DFT results

crystal	symmetry	system	functional	remark	result
AgPt$_4$Te$_8$	I-4m2	chlorine-for-tellurium substitution (Cl$_{Te}$) (4-fold site), 1 in 16	MACE-MPA-0 (machine-learned potential)	-	substitutional energy 0.25 eV
CoNiGe4	Fmmm	Si substituting for Ge, 1 in 16	HSE06 hybrid DFT	-	density of electronic states g(E) within roughly 0.4 eV on either side of the Fermi level 0.248 states/eV per atom
SnGe3C6	R3m	-	DFT-LDA	doubtful: it includes the strain energy of another functional's geometry	ΔE$_f$ 1.03 eV atom⁻¹
Y5Ge3	Fmmm	-	r2SCAN meta-GGA	-	lattice constant a 11.00 Å; cell parameter along the b axis 11.00 Å; lattice parameter c 13.32 Å